Crystal & Symmetry & Case & Functional & Remark & me* [m_e] \\
\hline
γ-H4NBr & P4/nmm & sheet, 2 layers & rev-vdW-DF2 & - & 0.44 \\
AuBa2IO2 & R-3m & - & BEEF-vdW & - & 0.70 \\
Sn2GeSiO8 & Imm2 & - & hybrid DFT (HSE06) & - & 0.28 \\
Ca2O4Zr & Pbam & - & DFT (PBEsol) & - & 0.91 \\
Ca2HgI4 & R-3m & two-dimensional (2D) nanosheet, 1L & r²SCAN+rVV10 & - & 0.61 \\
GePdSe3 & C2/m & - & rev-vdW-DF2 & doubtful & 0.31 \\
CsLiCuAgBr4 & C2 & - & DFT (PBEsol) & - & 0.54 \\
At3In & C2/m & two-dimensional (2D) nanosheet, 1L & r²SCAN+D3(BJ) & - & 0.97 \\
Ag2Cl6MnPb & R-3 & - & DFT (r2SCAN) & doubtful & 1.21 \\
Al8AsP3Sb4 & C2 & - & hybrid DFT (HSE06) & doubtful & 0.34 \\
ordered MgSe0.8Te0.2 & I-4m2 & - & MS0 & - & 0.24 \\
Pb3SeSn2Te4 & Imm2 & - & r²SCAN+rVV10 & doubtful & 0.14 \\